Task: estimate the DFT (LDA) result for CoPt8 (I4/mmm) (at 15 GPa).
Answer: density of states within about 0.2 eV of the Fermi level 1.399 states/eV per atom, spin polarisation near the Fermi level -33.22 % and largest spin moment on one atom 1.934 μB

Task: estimate the SCAN result for CuNiGaAl (P4mm).
Answer: density of states within about 0.2 eV of the Fermi level 0.224 states/eV per atom and mean Fermi velocity 9.159 10⁵ m/s

Measurements on unstrained Pd (Fm-3m) find a plasma energy of 5.5 eV.
Task: estimate the rSCAN result for Pd (Fm-3m) (+3.6% uniaxial strain along [110]).
Answer: density of states within about 0.2 eV of the Fermi level 2.081 states/eV per atom, mean Fermi velocity 3.019 10⁵ m/s, Drude plasma energy (mean over directions) 7.407 eV, resistivity times mean free path, ρλ (mean over directions) 4.311 10⁻¹⁶ Ω m², energy relative to the unstrained cell 5.232 meV/atom and uniaxial stress, positive in tension 2.636 GPa

Q: What does mBEEF give for HfTiAu2 (P4mm) (at 10 GPa)?
A: The density of states within about 0.2 eV of the Fermi level is 0.464 states/eV per atom and the mean Fermi velocity is 4.750 10⁵ m/s.

Task: estimate the optB88-vdW result for RuCoAl (Cmcm) (+1.6% biaxial strain in the (001) plane).
Answer: density of states within about 0.2 eV of the Fermi level 1.075 states/eV per atom, spin polarisation near the Fermi level -38.12 % and largest spin moment on one atom 1.616 μB

Task: estimate the DFT-HSE06 result for AlB2-type WB2 (P6/mmm).
Answer: density of states within about 0.2 eV of the Fermi level 0.397 states/eV per atom and mean Fermi velocity 8.605 10⁵ m/s

Task: estimate the DFT-r2SCAN result for Ti3Au (I4/mmm).
Answer: density of states within about 0.2 eV of the Fermi level 1.293 states/eV per atom, Drude plasma energy (mean over directions) 3.744 eV, Drude plasma energy (in the basal plane) 4.149 eV, Drude plasma energy (along c) 2.761 eV, resistivity times mean free path, ρλ (mean over directions) 9.630 10⁻¹⁶ Ω m² and resistivity times mean free path, ρλ (in the basal plane) 8.267 10⁻¹⁶ Ω m²

Task: estimate the DFT-PBEsol result for V4InAlC2 (P-6m2).
Answer: density of states within about 0.2 eV of the Fermi level 0.592 states/eV per atom, shear modulus (Hill average) 127.4 GPa, Young's modulus (Hill average) 308.0 GPa, elastic constant C11 345.4 GPa, elastic constant C12 78.18 GPa and elastic constant C13 106.9 GPa

Q: What does DFT-r2SCAN give for GeSiCSn (P3m1)?
A: The density of states within about 0.2 eV of the Fermi level is 0.038 states/eV per atom.

Task: estimate the DFT-r2SCAN result for Sn3HgS4 (Cmmm).
Answer: density of states within about 0.2 eV of the Fermi level 0.160 states/eV per atom, shear modulus (Hill average) 19.41 GPa, Young's modulus (Hill average) 52.71 GPa, Poisson's ratio (Hill average) 0.358, longitudinal speed of sound in a polycrystal 3.810 km/s and transverse speed of sound in a polycrystal 1.792 km/s

Q: What does AM05 give for TaAgGa (P4/nmm)?
A: The density of states within about 0.2 eV of the Fermi level is 0.539 states/eV per atom.

Q: What does DFT-r2SCAN give for MgRh2Al (P4/mmm)?
A: The density of states within about 0.2 eV of the Fermi level is 0.277 states/eV per atom, the mean Fermi velocity is 7.780 10⁵ m/s, the Drude plasma energy (mean over directions) is 6.107 eV, the Drude plasma energy (in the basal plane) is 6.228 eV, the Drude plasma energy (along c) is 5.857 eV and the resistivity times mean free path, ρλ (mean over directions) is 11.62 10⁻¹⁶ Ω m².